Task: estimate the ωB97M-V//PBE0-D3(BJ) result for the gas-phase reaction HN(CH3)2 → CH3NHCH2 + H (remark: not checked against measurements).
Answer: reaction enthalpy at 298 K 381.6 kJ/mol

Q: What does transition-state theory on r2SCAN+rVV10 give for the reaction OH* + BuSH → SBu* + H2O (BuSH = butanethiol) on hydroxylated (-111) surface of monoclinic ZrO2, with 4.5 bridging OH groups per nm² (in-plane cell area 1.33 nm², pressure of the gas 10 Pa) (remark: not checked against measurements)?
A: The Arrhenius activation energy of desorption of the gaseous product (250 °C) is 1.06 eV, the log10 of the prefactor of desorption of the gaseous product in s⁻¹ (250 °C) is 16.4 and the log10 of the rate constant of desorption of the gaseous product in s⁻¹ (250 °C) is 6.2.

Q: What does RPBE-D3//r2SCAN+rVV10 give for MgCp2 adsorbed on bare α-quartz SiO2(0001), closed by siloxane bridges (molecularly adsorbed at 0.70 per nm²) (remark: not checked against measurements)?
A: The adsorption energy (negative if bound) is -0.48 eV.

Task: estimate the HSE result for a vacancy of O in MgO [Fm-3m] (charge +1, spin 1/2, about Oh symmetry, nucleus: Mg with 5 O at 2.01 to 2.09 Å, with the most spin, mean of 6 alike).
Answer: quadrupole coupling eQVzz/h of ²⁵Mg 5.94 MHz, field-gradient asymmetry η 0.00, net spin on the atom (in its Voronoi cell) 0.124 electrons, net s spin on the atom (in its PAW sphere) 0.004 electrons, net p spin on the atom (in its PAW sphere) 0.006 electrons and net d spin on the atom (in its PAW sphere) 0.003 electrons

Q: What does r2SCAN+rVV10 give for one HCl molecule in porous organosilicate glass (SiCOH) with a CH3:Si ratio of 2:3 (Si27C18O45H54 model) (at the migration bottleneck of one glass model, centred 2.37 Å from the nearest atom before gas insertion, tightest contact 2.27 Å from guest H to host H) (remark: not checked against measurements; the glass is a bond-switching model; a lower path may be missing)?
A: The barrier to permeation (highest point of the easiest path through the glass, relative to the free gas) is -0.25 eV, the barrier to diffusion (highest point of the easiest path through the glass, relative to the lowest site) is 0.18 eV and the zero-point correction to the barrier to permeation is 0.02 eV.

Q: What does scalar-relativistic ωB97M-V give for an isolated neutral Be–Pb atom pair (lowest state found, referenced to the free atoms) (remark: not checked against measurements; lacks spin-orbit coupling, which matters here)?
A: The interaction energy (1.4 Å apart) is 11.11 eV, the interaction energy (1.5 Å apart) is 7.352 eV, the interaction energy (1.6 Å apart) is 4.671 eV, the interaction energy (1.8 Å apart) is 1.434 eV, the interaction energy (2 Å apart) is -0.089 eV and the interaction energy (2.2 Å apart) is -0.699 eV.

Task: estimate the r2SCAN+rVV10 result for wurtzite Al0.75Sc0.25N with Mg on 12.5% of the cation sites and compensating vacancies on 4.17% of the N sites (stress-free, one quasi-random Al30Sc12Mg6N46 cell).
Answer: mean Bader charge of Al 2.49 e, mean Bader charge of Mg 1.68 e, mean Bader charge of Sc 1.88 e and mean Bader charge of N -2.33 e

Task: estimate the harmonic transition-state theory on r2SCAN+rVV10//rev-vdW-DF2 result for *NH3 + *F → *NH2 + *HF on the mixed Al/Ir-terminated IrAl(110) surface (remark: the same calculation in rev-vdW-DF2 missed its lab check on barriers; a lower minimum lies just before the saddle).
Answer: log10 of the forward rate constant in s⁻¹ (200 °C, per site at unit coverages) 1.0, log10 of the forward rate constant in s⁻¹ (300 °C, per site at unit coverages) 2.8 and log10 of the forward rate constant in s⁻¹ (400 °C, per site at unit coverages) 4.1

Task: estimate the rev-vdW-DF2 result for one tungsten atom incorporated on the silicon sublattice of CoSi at 0.6 Å below the Co/Si-terminated (100) face (remark: this method missed its lab check on pure metals).
Answer: segregation energy (from the like site 4.4 Å deep, negative if this site is favored) -0.35 eV

Q: What does r2SCAN-D4/SMD//B3LYP-D4 with 12 explicit outer waters give for [Co(H2O)6]^3+ + C2O4^2- = [Co(C2O4)(H2O)4]^+ + 2 H2O (aqueous) (ligand, in any protonation state: oxalate) (remark: the same calculation in ωB97M-V/SMD missed its lab check; the method's mean absolute error on like measurements is 1.9 log units)?
A: The log10 of the binding constant at 25 °C is 15.6.

Q: What does PBEsol ΔSCF on r2SCAN+rVV10 geometries give for a surface Mo atom (bonded to 10 Mo, and to Br and Hf of the adsorbate; level with the adsorbate-free surface's top heavy atom; one of 4 alike) beside intact adsorbed HfBr4 on pristine molybdenum (110) substrate (surface concentration Γ = 0.89 nm⁻²) (remark: its lab check passed, but had no case like this; partly dissociated, with a bond stretched by over 18%)?
A: The core-level Mo 3d5/2 binding energy (from the Fermi level, calibrated to one measured line) is 227.64 eV and the core-level Mo 3d5/2 binding-energy shift (relative to the substrate's own line) is -0.25 eV.

Task: estimate the PBEsol + Landauer transport result for the Σ83 (735)[11-2] symmetric tilt grain boundary in fcc Rh (remark: the same calculation in r2SCAN missed its lab check).
Answer: specific resistance 0.474 fΩ m², mean electron reflection probability 51.8 % and Landauer conductance per area 1.094 ×10¹⁵ S/m²

Q: What does PBE0-D3(BJ)//ωB97X-D3(BJ) give for the gas-phase ion-pair formation e⁻ + SiF3(dmae) → SiF3⁻ + dmae⁺ (rearranged) + e⁻ (dmae: 2-dimethylaminoethoxo) (remark: not checked against measurements)?
A: The thermochemical threshold energy at 0 K is 7.99 eV.

Q: What does CCSD(T)//PBE0-D3(BJ) give for the gas-phase reaction Zr(tBu)(OMe)3 → Zr(OMe)3 + tBu (remark: not checked against measurements)?
A: The bond dissociation enthalpy at 298 K is 257.4 kJ/mol.

Q: What does LAK on r2SCAN geometries give for an O atom (neighbours Zn at 1.90 Å (which has 4 O), Ga at 1.91 Å (4 O), Ga at 1.93 Å (4 O); 1.77 Å from the defect) at an O vacancy (charge +1; the missing O was bonded to 2 Ga and 1 Zn; nearest metals Ga at 1.7 Å, Ga at 1.7 Å, Zn at 2.6 Å, Ga at 3.3 Å and Zn at 3.5 Å) in amorphous In-Ga-Zn oxide (In:Ga:Zn = 1:3:2) (remark: not checked against measurements; a learned potential made the glass; this form is never the stable one in HSE06)?
A: The isotropic ¹⁷O hyperfine coupling is -91.0 MHz, the principal ¹⁷O hyperfine value (smallest in size) is -80.0 MHz, the principal ¹⁷O hyperfine value (middle in size) is -80.0 MHz and the principal ¹⁷O hyperfine value (largest in size) is -113 MHz.

Q: What does RPBE//rev-vdW-DF2 give for the C(CH2CH3)(SiI3)CHCHCHCH ring adsorbed on Ni/Si-terminated NiSi(111) (remark: the same calculation in rev-vdW-DF2 missed its lab check)?
A: The adsorption energy (negative if bound) is -0.12 eV and the formation energy (against CH4(g), SiH4(g), HI(g) and H2(g)) is 6.45 eV.

Task: estimate the PBEsol + transition-state theory with r2SCAN vibrations result for interstitial Zr in ZrSi [Cmcm] (remark: the same calculation in r2SCAN missed its lab check on diffusion in compounds; its lowest form is Zr on Si's site plus Si interstitial; a lower path may exist).
Answer: log10 of the defect's own diffusion coefficient in cm²/s at 300 °C (along c) -11.5

Task: estimate the RPBE//r2SCAN+rVV10 result for the reaction Si2H6(g) → Si2H5* + H* (dissociative adsorption) at the two atoms of one dimer (bare Si and bare Si) on clean Si(001)-2×1 with one P atom at the nearest top-layer site of the same type, not bonded to the site (2.36 nm² supercell) (remark: not checked against measurements).
Answer: adsorption energy before reaction (negative if bound) 0.12 eV and reaction energy (from the separated reactants to the product) -1.68 eV

Task: estimate the r2SCAN with spin–orbit coupling + Boltzmann transport with a constant mean free path result for LaPt2Si2 [P4/nmm] (cell and coordinates from the r²SCAN meta-GGA) (remark: not checked against measurements).
Answer: transverse orbital magnetoresistance Δρ/ρ (averaged over three axes, with field times mean free path at 100 T nm) 2.0 %, transverse orbital magnetoresistance Δρ/ρ (averaged over three axes, with field times mean free path at 1000 T nm) 57 %, longitudinal orbital magnetoresistance Δρ/ρ (averaged over three axes, with field times mean free path at 100 T nm) 0.87 % and longitudinal orbital magnetoresistance Δρ/ρ (averaged over three axes, with field times mean free path at 1000 T nm) 18 %

Task: estimate the harmonic transition-state theory on optB88-vdW//rev-vdW-DF2 result for the surface reaction TiCpCl3(ads) + Al(CH3)2Cl(ads) → TiCpCl2(ads) + Al(CH3)2Cl2(ads) on Al-terminated Al3Ti(110) (remark: the same calculation in rev-vdW-DF2 missed its lab check on barriers; an adsorbate has partly split; only an estimate, as no saddle converged).
Answer: log10 of the forward rate constant in s⁻¹ (200 °C, per site at unit coverages) 11.7, log10 of the forward rate constant in s⁻¹ (300 °C, per site at unit coverages) 11.5 and log10 of the forward rate constant in s⁻¹ (400 °C, per site at unit coverages) 11.4

Task: estimate the transition-state theory with Eckart tunneling on PBE0-D3(BJ)//ωB97X-D3(BJ) result for the gas-phase reaction Si(CH3)2(N(CH3)2)2 + B(OH)(OSiH3)2 → Si(CH3)2(N(CH3)2)(OB(OSiH3)2) + HN(CH3)2 (second reactant: a molecular model of boron's hydroxyl; surface modeled: silica) (remark: not checked against measurements; part of the path wasn't followed, so the barrier may be higher).
Answer: log10 of the rate constant in cm³ molecule⁻¹ s⁻¹ (100 °C, high-pressure limit) -23.5, log10 of the rate constant in cm³ molecule⁻¹ s⁻¹ (200 °C, high-pressure limit) -22.1, log10 of the rate constant in cm³ molecule⁻¹ s⁻¹ (300 °C, high-pressure limit) -21.1 and log10 of the rate constant in cm³ molecule⁻¹ s⁻¹ (400 °C, high-pressure limit) -20.4

Q: What does optB88-vdW//rev-vdW-DF2 give for dmap adsorbed on Al-terminated θ-CuAl2(001) precovered with 2.7 dmap per nm² (1.83 nm² cell, dmap: 1-dimethylamino-2-propoxide) (remark: the same calculation in rev-vdW-DF2 missed its lab check on clean surfaces; the surface itself rearranges; the layer rearranges into a higher form than its reference, and a lower one may exist; the search may have missed a lower arrangement of the layer)?
A: The formation energy (against CH4(g), H2O(g), NH3(g) and H2(g)) is 3.87 eV.

Task: estimate the ωB97M-V//ωB97X-D3(BJ) result for the gas-phase dissociation Sn(tBu)(NMe2)2⁻ → Sn(NMe2)2⁻ + tBu (remark: not checked against measurements).
Answer: dissociation energy at 0 K 2.17 eV

Task: estimate the ωB97M-V/SMD//B3LYP-D4 result for the first transition state in the aqueous cleavage of the Si-Si bond of SiH(OH)-SiH2 in the ring SiH(OH)(SiH2)3 (a cluster model of amorphous silicon) by HF2⁻ (3 further explicit waters, etchant at 1 mol/L, associative path; at this point: Si-F forms).
Answer: Si-Si Wiberg bond order (bond to the leaving group) 0.93, intrinsic atomic orbital charge on the central Si 0.79 e, intrinsic atomic orbital charge on the leaving Si 0.16 e and Si-F Wiberg bond order (forming bond) 0.23

Q: What does ωB97M-V/SMD//B3LYP-D4 give for Si-O bond breaking by HF(aq) in SiO2 modeled as a Si(OH)3-OSi(OH)3 cluster (plus 3 explicit H2O, etchant conc. 1 M, proceeding associatively) (remark: this method missed its lab check)?
A: The Gibbs energy barrier at 25 °C (largest rise from the reactants or any minimum reached first) is 58.3 kJ/mol, the log10 of the Eyring rate per bond in s⁻¹ (25 °C, 1 mol/L of etchant) is 2.6 and the log10 of the second-order Eyring rate constant per bond in L mol⁻¹ s⁻¹ (25 °C, dilute limit) is 2.6.

Task: estimate the GGA-PBEsol result for RuAl with an amorphous structure (quenched from the melt) (remark: one sample is partly crystalline; a learned potential made the glass).
Answer: density of states at the Fermi level 0.69 states/(eV atom) and energy above the Pm-3m crystal 0.338 eV/atom

Task: estimate the r2SCAN ΔSCF on r2SCAN+rVV10 geometries result for an O atom (bonded to O and Si of the surface) of reacted atomic O (turned into HO2 (with OH from the slab, on Si)) on 4H-SiC(0001) surface functionalized with one OH at each top-layer Si site (surface concentration Γ = 1.02 nm⁻²) (remark: not checked against measurements; an idealized termination; other products may be lower; less sure, as electrons probably drifted into a level that the hole pulls down).
Answer: core-level O 1s binding-energy shift (relative to O bonded to 2 H in gaseous H2O) -2.37 eV and final-state (screening) part of the O 1s shift (relative to O bonded to 2 H in gaseous H2O) -3.68 eV

Task: estimate the ωB97X-D3(BJ) result for gaseous GeMeF (name: fluoro(methyl)germanium).
Answer: Hirshfeld charge on the Ge atom 0.38 e, Hirshfeld charge on the methyl ligand -0.11 e and Hirshfeld charge on the F atom -0.27 e

Q: What does a mean-field microkinetic model on rev-vdW-DF2 (worse than guessing on published processes) give for thermal atomic layer deposition of iridium on the Ir(111) surface from Ir(EtCp)(cod) followed by O3 and then H2 (doses: 10 Pa for 2 s then 100 Pa for 10 s then 100 Pa for 10 s, with 5 s purges, cod: 1,5-cyclooctadiene) (remark: this model missed its lab check; the model has no sink for the precursor's carbon, so any that stays limits growth; etching; that may be false, as this functional puts deposition too far uphill; etching may be this functional's error)?
A: The net Ir growth per cycle (400 °C) is -0.41 atoms/nm².

Task: estimate the r2SCAN + T-matrix and Boltzmann transport result for a calcium substitutional on aluminum in alpha-Al2O3 [R-3c] ([defect] = 1×10²⁰ cm⁻³, q = -1, ignoring scattering from mobile carriers) (remark: this method missed its lab check on dopants that give free carriers; the defect's scattering is probably a little low).
Answer: mean phonon-defect scattering rate (2 THz) 0.53 ns⁻¹, mean phonon-defect scattering rate (3 THz) 3.4 ns⁻¹, mean phonon-defect scattering rate (4 THz) 18 ns⁻¹, mean phonon-defect scattering rate (6 THz) 150 ns⁻¹, mean phonon-defect scattering rate (8 THz) 120 ns⁻¹ and mean phonon-defect scattering rate (12 THz) 160 ns⁻¹

Q: What does r2SCAN-D4//ωB97X-D3(BJ) give for the gas-phase ion-pair formation e⁻ + AlH(nBu) → AlH⁻ + nBu⁺ (rearranged) + e⁻ (remark: not checked against measurements)?
A: The thermochemical threshold energy at 0 K is 8.59 eV.

Task: estimate the rev-vdW-DF2 result for substitutional Pt at a top-layer Si site of the Si-terminated NiSi2(111) surface.
Answer: height of Pt above the clean surface's top atoms -0.17 Å, displacement of Pt from the lattice site 0.17 Å, distance from Pt to the nearest Si 2.47 Å, distance from Pt to the nearest Ni 2.48 Å, Bader charge of Pt -0.81 e and largest displacement of a host atom 0.19 Å